Simulation summary

r2SCAN+U predicts that Li2VO(P2O7) (P21/c, no. 14) has an electron effective mass me* along the c direction of 14 m_0. r2SCAN+U+rVV10 predicts that nickelous sulfate (P21/m, no. 11) has an effective mass mn* for electrons 5° away from the a axis of 5.9 m_0 and an effective mass of electrons along the crystallographic b axis of 22 m_0. r2SCAN+rVV10 gives Rb2SmHoTe4 (P2/m) an effective mass of electrons along the crystallographic b axis of 0.42 m_0, an effective electron mass in the a direction of 0.46 m_0 and an effective mass of electrons along the ab-plane normal of 0.75 m_0. r2SCAN meta-GGA predicts that Li3CuF7 (Cm) has an effective mass of electrons along the crystallographic b axis of 0.75 m_0 and an electron effective mass me* along the c direction of 1.8 m_0. r2SCAN meta-GGA predicts that K(HF)(H2PO4) (P21/c) has a conduction-band effective mass at 18° from the c axis of 0.51 m_0, an effective mass of electrons along the crystallographic b axis of 0.53 m_0 and an electron effective mass at 18° from the normal to the bc plane of 0.56 m_0. r2SCAN meta-GGA predicts that neodymium dihydroxychloride (P21/m, no. 11) has an effective electron mass at 2° to the [101] direction of 0.67 m_0, an effective mass of electrons along the crystallographic b axis of 1.1 m_0 and an effective electron mass at 8° to the [10−1] direction of 1.4 m_0. r2SCAN+rVV10 gives C16H18S2 (P-1, no. 2) an effective mass mn* for electrons 4° away from the a axis of 0.89 m_0 and an electron effective mass at 5° from the b axis of 2.3 m_0. r2SCAN meta-GGA gives uranyl metavanadate (Pnma, no. 62) an effective mass of electrons along the crystallographic b axis of 11 m_0, an effective electron mass in the a direction of 12 m_0 and an electron effective mass me* along the c direction of 16 m_0.